Simulation summary

When triclinic Ti8Ga8O27S (space group P1, No. 1) (gap: HSE06, wavelength: 589, thickness: 500) is calculated with an independent-particle absorption spectrum (r2SCAN, shifted to HSE06's gap), the computed absorption onset offset E_onset − E_g is 0.05 eV, the RI at 589 nm is 2.03 and the optical anisotropy Δn (589 nm) is 0.149.

When K7La5H2O10 (space group C2/m) (gap: HSE06, wavelength: 589, thickness: 500) is calculated with an independent-particle absorption spectrum (r2SCAN, shifted to HSE06's gap), the computed absorption onset offset E_onset − E_g is 0.00 eV, the RI at 589 nm is 1.84 and the optical anisotropy Δn (589 nm) is 0.084.

We ran an independent-particle absorption spectrum (r2SCAN+rVV10, shifted to HSE06's gap) on KTmZrSe4 (space group P2/c) (gap: HSE06, wavelength: 589, thickness: 500) (remark: 4f levels left out) and found that its computed absorption onset offset E_onset − E_g is 0.55 eV, its RI at 589 nm is 2.90 and its optical anisotropy Δn (589 nm) is 0.644.

When TlGa9(OH)10F20 (space group P-1) (gap: G0W0, wavelength: 589, thickness: 500) is calculated with an independent-particle absorption spectrum (r2SCAN, shifted to G0W0's gap), the computed absorption onset offset E_onset − E_g is 0.13 eV, the RI at 589 nm is 1.53 and the optical anisotropy Δn (589 nm) is 0.043.